When Pd3Ge (Pm-3m) is calculated with WC (remark: doubtful), the density of states within about 0.2 eV of the Fermi energy is 0.279 states/eV per atom. We ran rSCAN on intermetallic PdNi (R-3m) and found that its density of states within about 0.2 eV of the Fermi energy is 0.918 states/eV per atom, its Fermi-surface average of v_F is 3.707 10⁵ m/s, its spin polarization P close to the Fermi level is -70.35 % and its largest on-site spin moment is 0.949 Bohr magnetons. When WNbCSi (P4/mmm) is calculated with PBEsol, the density of states within about 0.2 eV of the Fermi energy is 0.601 states/eV per atom and the Fermi-surface average of v_F is 5.367 10⁵ m/s. When intermetallic SmNiFeIn₂ (I-4m2) is calculated with PBEsol, the density of states within about 0.2 eV of the Fermi energy is 2.457 states/eV per atom, the spin polarization P close to the Fermi level is 65.05 % and the largest on-site spin moment is 5.410 Bohr magnetons. We ran RPBE on PbSiCSn (P3m1) and found that its density of states within about 0.2 eV of the Fermi energy is 0.333 states/eV per atom. When TaPbSe2 (P-6m2) is calculated with r2SCAN, the density of states within about 0.2 eV of the Fermi energy is 0.391 states/eV per atom and the Fermi-surface average of v_F is 5.528 10⁵ m/s. When the platinum palladium iridium silicide Pt₂PdIrSi₄ (Pm) is calculated with PBE, the density of states within about 0.2 eV of the Fermi energy is 0.239 states/eV per atom. When Pd₄GeSi₃ (Pm) ((001) in-plane biaxial strain of +3.6%) is calculated with PBEsol, the density of states within about 0.2 eV of the Fermi energy is 0.237 states/eV per atom, the E(ε) − E(0) is 24.84 meV atom⁻¹ and the average in-plane stress (tensile positive) is 7.039 GPa. When the zirconium vanadium nitride ZrVN₂ (P4/mmm) is calculated with PBEsol, the density of states within about 0.2 eV of the Fermi energy is 0.737 states/eV per atom, the Fermi-surface average of v_F is 4.191 10⁵ m/s, the spin polarization P close to the Fermi level is 34.25 % and the largest on-site spin moment is 0.756 Bohr magnetons. We ran r2SCAN on PtBi2 (P31m) (-4.5% biaxial strain in the (0001) plane, other dimensions held) and found that its density of states within about 0.2 eV of the Fermi energy is 0.312 states/eV per atom, its E(ε) − E(0) is 56.43 meV atom⁻¹ and its average in-plane stress (tensile positive) is -8.486 GPa. When intermetallic Co₅Cu (P-6m2) ((0001) in-plane biaxial strain of -1.5%) is calculated with LDA, the density of states within about 0.2 eV of the Fermi energy is 0.864 states/eV per atom, the spin polarization P close to the Fermi level is -58.60 % and the largest on-site spin moment is 1.570 Bohr magnetons. We ran PBEsol on intermetallic RhPt (R-3m) (sheared by +2.25% between the [0001] and [11-20] axes) and found that its density of states within about 0.2 eV of the Fermi energy is 1.685 states/eV per atom, its Fermi-surface average of v_F is 4.333 10⁵ m/s, its E(ε) − E(0) is 2.735 meV atom⁻¹ and its shear stress is 2.723 GPa. When Sr2NbTiO6 (P4/mmm) (-0.5% biaxial strain in the (001) plane) is calculated with AM05+U, the density of states within about 0.2 eV of the Fermi energy is 0.189 states/eV per atom. When Cu₃PSb (Pmm2) (fixed Cu₃PAs cell) is calculated with WC, the density of states within about 0.2 eV of the Fermi energy is 0.439 states/eV per atom. We ran r2SCAN on the thorium iridium silicide ThIr₂Si₂ (P4/nmm) ((001) in-plane biaxial strain of +1.5%) and found that its density of states within about 0.2 eV of the Fermi energy is 0.455 states/eV per atom, its E(ε) − E(0) is 6.770 meV atom⁻¹ and its average in-plane stress (tensile positive) is 4.227 GPa. When the hafnium tantalum nitride HfTaN₂ (P-6m2) is calculated with PW91, the density of states within about 0.2 eV of the Fermi energy is 0.322 states/eV per atom and the Fermi-surface average of v_F is 4.919 10⁵ m/s. When NbGa2 (P6/mmm) is calculated with PBE, the density of states within about 0.2 eV of the Fermi energy is 0.530 states/eV per atom and the Fermi-surface average of v_F is 4.422 10⁵ m/s. When the yttrium iron aluminum oxide Y₂FeAlO₆ (Fm-3m) (under 20 GPa pressure) is calculated with revPBE, the density of states within about 0.2 eV of the Fermi energy is 0.349 states/eV per atom, the spin polarization P close to the Fermi level is -99.99 % and the largest on-site spin moment is 0.836 Bohr magnetons. When the sodium germanide NaGe₂ (P-3m1) is calculated with PBE, the density of states within about 0.2 eV of the Fermi energy is 0.471 states/eV per atom, the Fermi-surface average of v_F is 4.961 10⁵ m/s, the Voigt–Reuss–Hill shear modulus is 15.22 GPa, the VRH-averaged elastic modulus E is 39.17 GPa, the elastic stiffness coefficient c11 is 85.82 GPa and the elastic stiffness coefficient c12 is 24.80 GPa. When the magnesium antimonide Mg₂Sb (Fm-3m) is calculated with r2SCAN, the density of states within about 0.2 eV of the Fermi energy is 0.656 states/eV per atom and the Fermi-surface average of v_F is 7.851 10⁵ m/s. We ran PBE on B1 HfC (under 10 GPa pressure) and found that its density of states within about 0.2 eV of the Fermi energy is 0.133 states/eV per atom. We ran r2SCAN+SOC on ZrTe (P-6m2) (+0.75% biaxial strain in the (0001) plane) (remark: doubtful) and found that its density of states within about 0.2 eV of the Fermi energy is 0.146 states/eV per atom. We ran WC on cubic ReO₃ (+1.5% biaxial strain in (110), no Poisson relaxation) (remark: doubtful) and found that its density of states within about 0.2 eV of the Fermi energy is 0.226 states/eV per atom. We ran PBEsol on the hafnium chromium nitride HfCrN₂ (P-6m2) (remark: doubtful) and found that its density of states within about 0.2 eV of the Fermi energy is 0.441 states/eV per atom. We ran PBE on the titanium platinum cobalt silicide TiPt₂CoSi₄ (Pm) and found that its density of states within about 0.2 eV of the Fermi energy is 0.391 states/eV per atom. We ran LDA on AuS2 (Fmmm) (remark: doubtful: it relaxed to a cell whose proportions differ from the given one's by over 8%) and found that its density of states within about 0.2 eV of the Fermi energy is 1.043 states/eV per atom and its Fermi-surface average of v_F is 2.939 10⁵ m/s. We ran BLYP on the lanthanum antimonide La₂Sb (I4/mmm) ((001) in-plane biaxial strain of -1%) and found that its density of states within about 0.2 eV of the Fermi energy is 1.399 states/eV per atom. We ran rev-vdW-DF2 on PbGe2SnTe5 (P3m1) (at 1 GPa) (remark: doubtful) and found that its density of states within about 0.2 eV of the Fermi energy is 0.494 states/eV per atom. We ran rev-vdW-DF2 on Cd₃BN₃ (P4/mmm) (uniaxial strain ∥ [100]: -1%) and found that its density of states within about 0.2 eV of the Fermi energy is 0.081 states/eV per atom. When the nickel silicide NiSi (Pmmn) ((010) in-plane biaxial strain of +2.4%) is calculated with SCAN, the density of states within about 0.2 eV of the Fermi energy is 0.271 states/eV per atom and the Fermi-surface average of v_F is 6.116 10⁵ m/s. We ran rVV10 on Sn2AsBr (Amm2) (remark: doubtful) and found that its density of states within about 0.2 eV of the Fermi energy is 0.131 states/eV per atom. We ran PBE on the vanadium titanium carbide VTiC₂ (P-6m2) and found that its density of states within about 0.2 eV of the Fermi energy is 0.479 states/eV per atom and its Fermi-surface average of v_F is 4.243 10⁵ m/s.